Relaxed structures from a DFT study of Co on Ti's site in TiO2 (P42/mnm)

They can include metastable forms, forms that only their symmetry keeps from distorting, and reference structures, such as a clean host or a free molecule. Many lattices were held, and may come from another functional. Learned potentials proposed many of the starting structures, and made any amorphous part.

A supercell with the defect (1 Co, 96 O and 47 Ti atoms, charge -1, net moment 4 μB), relaxed in HSE06:
144
Lattice="0 9.1924 8.8595 9.1924 0 -8.8595 0 9.1924 -8.8595" pbc="T T T"
O 7.787 7.787 -14.761
O 8.301 5.492 -13.291
O 5.491 8.3 -13.29
O 8.296 10.088 -13.274
Ti 9.181 4.588 -11.813
O 7.785 7.786 -11.809
Ti 4.578 9.175 -11.811
Ti 9.191 9.191 -11.836
O 5.998 10.598 -11.807
O 7.788 12.387 -11.807
O 8.298 5.489 -10.334
Ti 6.892 6.902 -10.335
O 5.487 8.297 -10.335
O 3.697 10.08 -10.337
O 8.296 10.089 -10.33
Ti 6.891 11.475 -10.344
O 5.49 12.895 -10.332
O 8.304 14.687 -10.338
Co 9.191 0.001 -8.86
O 7.789 3.187 -8.86
Ti 4.596 4.597 -8.859
O 6.002 6.003 -8.86
O 3.186 7.79 -8.86
O 7.786 7.788 -8.86
Ti 4.592 9.199 -8.857
O 5.994 10.595 -8.86
O 7.79 12.39 -8.859
Ti 4.601 13.791 -8.859
Ti 9.18 13.765 -8.855
Ti 6.938 2.264 -7.391
O 5.485 3.708 -7.378
O 3.707 5.486 -7.378
O 8.298 5.489 -7.385
Ti 2.257 6.93 -7.386
Ti 6.888 6.903 -7.379
O 5.488 8.297 -7.385
O 3.697 10.079 -7.382
O 8.296 10.089 -7.39
Ti 2.272 11.484 -7.391
Ti 6.899 11.481 -7.375
O 5.489 12.895 -7.387
O 8.305 14.687 -7.382
Ti 6.91 16.1 -7.387
O 8.275 0.918 -7.322
O 0.918 8.276 -7.322
O 5.989 1.41 -5.895
O 3.191 3.191 -5.904
O 7.783 3.204 -5.895
Ti 4.597 4.596 -5.941
Ti 9.18 4.596 -5.903
O 1.409 5.989 -5.895
O 6.001 6.002 -5.904
O 3.203 7.783 -5.895
O 7.785 7.786 -5.91
Ti -0.001 9.191 -5.929
Ti 4.58 9.185 -5.905
O 1.404 10.599 -5.901
O 5.997 10.598 -5.912
O 3.189 12.382 -5.909
O 7.787 12.387 -5.912
Ti 4.591 13.785 -5.901
O 6.003 15.196 -5.91
Ti 2.304 2.306 -4.423
Ti 6.887 2.31 -4.423
O 0.892 3.702 -4.428
O 5.491 3.702 -4.422
O 3.702 5.491 -4.421
O 8.3 5.492 -4.429
Ti 2.311 6.886 -4.419
Ti 6.888 6.891 -4.423
O 0.896 8.296 -4.414
O 5.491 8.301 -4.428
O 3.701 10.084 -4.431
O 8.296 10.088 -4.445
Ti 2.3 11.496 -4.433
Ti 6.881 11.507 -4.435
O 0.892 12.894 -4.431
O 5.491 12.894 -4.439
O 3.702 14.683 -4.438
Ti 2.304 16.081 -4.43
Ti 6.883 16.081 -4.433
O 3.189 3.19 -2.951
Ti 4.598 4.599 -2.959
O 6.003 6.003 -2.951
O 7.786 7.787 -2.959
Ti 4.611 9.203 -2.953
O 1.407 10.599 -2.95
O 5.988 10.603 -2.965
O 3.191 12.383 -2.956
O 7.782 12.397 -2.965
Ti 0.01 13.791 -2.951
O 1.409 15.182 -2.965
O 6.002 15.194 -2.956
O 3.203 16.976 -2.966
O 1.405 5.998 -2.947
O 3.195 7.788 -2.948
Ti 9.189 9.203 -2.927
Ti 4.59 13.794 -2.919
Ti 2.282 2.291 -1.466
O 0.887 3.698 -1.478
O 3.703 5.49 -1.473
Ti 2.293 6.899 -1.479
Ti 6.921 6.904 -1.467
O 0.896 8.296 -1.471
O 5.495 8.306 -1.477
O 3.704 10.087 -1.475
O 8.274 10.111 -1.538
Ti 2.302 11.483 -1.476
Ti 6.926 11.46 -1.467
O 0.895 12.897 -1.475
O 5.486 12.899 -1.482
O 3.706 14.677 -1.482
Ti 2.248 16.121 -1.462
O 0.916 17.468 -1.537
O 1.392 1.394 0
O 3.183 3.184 0
Ti 0.007 4.615 0.001
O 1.403 5.995 -0.001
O 6.009 6.009 -0.001
O 3.198 7.789 0
O 7.8 7.8 -0.001
Ti 0.001 9.192 0.001
Ti 4.597 9.182 -0.001
O 1.406 10.598 0
O 6.005 10.595 0
O 3.19 12.382 0
O 1.403 15.199 0
O 0.887 3.698 1.477
O 3.703 5.49 1.472
Ti 2.3 6.905 1.489
O 0.896 8.296 1.47
O 5.496 8.305 1.477
O 3.704 10.088 1.475
Ti 2.301 11.483 1.48
O 0.895 12.897 1.474
O 1.405 5.998 2.947
O 3.195 7.787 2.947
O 1.406 10.599 2.949
Ti 0.001 9.192 2.979
Ti 4.611 9.211 2.955
Ti 0.01 13.801 2.956
O 0.897 8.296 4.413
O 3.701 10.085 4.43
O 1.405 10.599 5.901

A supercell with the defect (1 Co, 96 O and 47 Ti atoms, charge -1), relaxed in HSE06:
144
Lattice="0 9.1924 8.8595 9.1924 0 -8.8595 0 9.1924 -8.8595" pbc="T T T"
O 7.791 7.79 -14.763
O 5.488 8.298 -13.288
O 8.296 10.089 -13.287
Ti 9.191 9.203 -11.882
Ti 9.181 4.568 -11.809
O 7.788 7.787 -11.808
Ti 4.567 9.163 -11.811
O 6.001 10.599 -11.811
O 7.788 12.386 -11.813
Ti 9.184 13.782 -11.808
O 8.3 5.488 -10.336
Ti 6.915 6.914 -10.336
O 5.489 8.299 -10.337
O 3.7 10.08 -10.336
O 8.294 10.09 -10.332
Ti 6.895 11.434 -10.346
O 5.488 12.898 -10.333
O 8.304 14.685 -10.337
O 7.786 3.191 -8.858
Ti 4.593 4.598 -8.857
O 6.003 6.004 -8.859
O 3.192 7.788 -8.86
O 7.789 7.789 -8.862
Ti 4.592 9.186 -8.857
O 1.376 10.568 -8.858
O 5.996 10.595 -8.861
O 7.789 12.389 -8.857
Ti 9.158 13.747 -8.856
Ti 4.611 13.787 -8.861
O 8.308 0.89 -7.401
Ti 6.985 2.261 -7.401
O 5.486 3.706 -7.379
O 3.7 5.489 -7.381
O 8.303 5.491 -7.383
Ti 2.288 6.896 -7.398
Ti 6.878 6.891 -7.375
O 0.894 8.297 -7.404
O 5.489 8.299 -7.385
O 3.7 10.08 -7.381
O 8.293 10.088 -7.39
Ti 2.229 11.437 -7.415
Ti 6.928 11.447 -7.37
O 5.484 12.896 -7.385
O 8.303 14.683 -7.382
Ti 6.893 16.094 -7.385
Ti 0.016 9.14 -5.985
O 6.007 1.397 -5.907
O 3.19 3.191 -5.905
O 7.795 3.186 -5.907
Ti 4.617 4.557 -5.93
O 1.399 6.004 -5.908
O 6.001 6.003 -5.905
O 3.19 7.792 -5.908
O 7.787 7.787 -5.91
Ti 4.568 9.186 -5.905
O 1.402 10.593 -5.904
O 6.002 10.596 -5.907
O 3.189 12.383 -5.9
O 7.789 12.382 -5.908
Ti 4.561 13.748 -5.927
Ti 9.191 13.801 -5.905
O 6.008 15.201 -5.907
O 3.706 0.895 -4.432
Ti 2.319 2.318 -4.416
Ti 6.9 2.308 -4.429
O 0.894 3.704 -4.43
O 5.493 3.699 -4.433
O 3.697 5.493 -4.427
O 8.299 5.489 -4.431
Ti 2.326 6.854 -4.426
Ti 6.891 6.889 -4.418
O 0.891 8.3 -4.436
O 5.489 8.298 -4.428
O 3.704 10.086 -4.431
O 8.302 10.082 -4.423
Ti 2.302 11.495 -4.438
Ti 6.85 11.524 -4.431
O 0.895 12.897 -4.429
O 5.495 12.891 -4.433
O 3.7 14.685 -4.427
O 8.298 14.679 -4.43
Ti 6.876 16.066 -4.439
O 3.185 3.184 -2.953
O 1.405 6.002 -2.952
O 6.004 6.002 -2.96
O 3.192 7.789 -2.953
O 7.792 7.79 -2.955
Ti 4.612 9.186 -2.951
O 1.406 10.597 -2.951
O 6.003 10.593 -2.952
O 3.192 12.382 -2.955
O 7.794 12.381 -2.953
O 1.397 15.199 -2.953
O 6.002 15.193 -2.955
O 3.187 16.989 -2.953
Ti 4.631 4.64 -2.932
Ti 9.171 9.261 -2.869
Ti 4.569 13.834 -2.931
Ti 2.3 2.297 -1.467
O 0.889 3.7 -1.479
O 3.708 5.489 -1.476
Ti 2.269 6.922 -1.487
O 0.9 8.295 -1.47
O 5.494 8.305 -1.478
O 3.704 10.085 -1.475
O 8.298 10.089 -1.453
Ti 2.311 11.496 -1.482
Ti 6.885 11.495 -1.457
O 0.891 12.894 -1.477
O 5.492 12.895 -1.479
O 3.705 14.68 -1.48
Ti 2.208 16.131 -1.455
O 0.885 17.496 -1.459
Ti 6.965 6.956 -1.443
Co 0.001 0 0
O 3.173 3.173 -0.001
Ti 0.028 4.64 0.002
O 1.404 5.995 -0.003
O 6.02 6.018 0
O 3.198 7.788 0.001
O 7.818 7.817 -0.002
Ti 0.008 9.184 0.002
Ti 4.595 9.2 0.002
O 1.403 10.596 0.001
O 6 10.598 0.001
O 3.19 12.381 -0.003
O 1.406 15.195 -0.001
O 0.89 3.7 1.478
O 3.705 5.488 1.474
Ti 2.315 6.938 1.491
O 0.899 8.294 1.471
O 5.494 8.304 1.476
O 3.704 10.086 1.477
Ti 2.275 11.472 1.481
O 0.893 12.895 1.476
O 1.404 10.597 2.947
Ti 0.016 4.609 2.954
O 1.406 5.998 2.952
O 3.193 7.785 2.95
Ti 0.003 9.18 3.024
Ti 4.634 9.228 2.956
Ti 2.29 6.9 4.434
O 0.899 8.294 4.425
O 1.402 10.594 5.902
